Simulation summary

Q: What does DD-PBE0 on HSE06 geometries give for a substitutional C impurity at the N site adjacent to a substitutional Mg impurity at the Si site in β-trisilicon tetranitride (charge 0, spin 1/2, on the N site with 3 Si at a mean 1.73 Å, about C1 symmetry, nucleus: Si with 4 N at 1.63 to 1.99 Å, 2.9 Å from the atom with the most spin) (remark: the isotropic part lacks core polarization)?
A: The ²⁹Si Fermi contact term is -30.8 MHz and the anisotropic ²⁹Si hyperfine constant b (A∥ = a + 2b) is -4.06 MHz.

Q: What does PBEsol on HSE06 geometries give for Si on C's site next to interstitial C in 4H-SiC in P63mc (4H polytype, charge +1, spin 1/2, on the quasi-cubic site of C, about Cs symmetry, nucleus: Si with 1 C at 1.90 Å and 4 Si at 2.18 to 2.33 Å, part of the defect, 1.9 Å from the atom with the most spin) (remark: this charge is never the stable one; the isotropic part lacks core polarization)?
A: The ²⁹Si Fermi contact term is 13.1 MHz and the anisotropic ²⁹Si hyperfine constant b (A∥ = a + 2b) is -4.48 MHz.

Q: What does DD-PBE0 on HSE06 geometries give for a substitutional Au dopant adjacent to a Li interstitial defect in elemental silicon (charge -1, spin 1/2, about C1 symmetry, nucleus: Si with 4 Si at 2.36 to 2.37 Å, 3.86 Å from the atom with the most spin) (remark: the isotropic part lacks core polarization)?
A: The ²⁹Si Fermi contact term is -23.8 MHz and the anisotropic ²⁹Si hyperfine constant b (A∥ = a + 2b) is -3.97 MHz.

Q: What does DFT-HSE06 give for a substitutional Al impurity at the Si site adjacent to a substitutional Al impurity at the Si site in zircon-type ZrSiO4 (charge -1, spin 1/2, about Cs symmetry, nucleus: Si with 4 O at 1.62 to 1.63 Å, 3.55 Å from the atom with the most spin, mean of 2 alike) (remark: this charge is never the stable one; the isotropic part lacks core polarization)?
A: The ²⁹Si Fermi contact term is 1.06 MHz and the anisotropic ²⁹Si hyperfine constant b (A∥ = a + 2b) is -0.30 MHz.